DFT results

Crystal, Symmetry, Case, Theory, Result
ZnPt2Sc, No. 139, -1.5% axial strain in the [100] direction, HSE06 hybrid DFT, DOS within ~0.2 eV of EF 0.240 states/eV per atom; average vF 9.004 10⁵ m/s; energy difference ΔE with respect to the unstrained lattice 1.585 meV per atom; uniaxial stress σ (positive in tension) -2.075 GPa
In2Ni, No. 123, -, r2SCAN meta-GGA, "DOS within ~0.2 eV of EF 0.486 states/eV per atom; average vF 7.553 10⁵ m/s; direction-averaged ωp 6.662 eV; ħω_p,ab 6.635 eV; ħω_p,c 6.715 eV; ⟨ρλ⟩ (orientational average) 9.687 10⁻¹⁶ Ω m²"
TiGe2, No. 139, -, MS2, DOS within ~0.2 eV of EF 0.906 states/eV per atom; average vF 4.363 10⁵ m/s
AlMo2, No. 63, -, HSE06 hybrid DFT, DOS within ~0.2 eV of EF 0.395 states/eV per atom; Hill shear modulus 89.03 GPa; Young's modulus (Voigt–Reuss–Hill average) 235.2 GPa; VRH Poisson's ratio 0.321; vL (polycrystal) 6.507 km s⁻¹; transverse wave speed cT in a polycrystalline solid 3.343 km s⁻¹
cubic TiC, -, -, r2SCAN meta-GGA, DOS within ~0.2 eV of EF 0.127 states/eV per atom; direction-averaged ωp 3.800 eV; ⟨ρλ⟩ (orientational average) 23.54 10⁻¹⁶ Ω m²
eta-Ti3N2, -, at p = 5 GPa, DFT-LDA, DOS within ~0.2 eV of EF 0.519 states/eV per atom
TiSnPtSe6, P3m1, +1.2% biaxial strain in the (0001) plane, HSE06+D3(BJ), DOS within ~0.2 eV of EF 0.096 states/eV per atom; energy difference ΔE with respect to the unstrained lattice 3.153 meV per atom; average in-plane stress (σxx + σyy)/2 (tensile > 0) 1.878 GPa
TlMgO6Br, No. 149, -, r2SCAN meta-GGA, DOS within ~0.2 eV of EF 0.396 states/eV per atom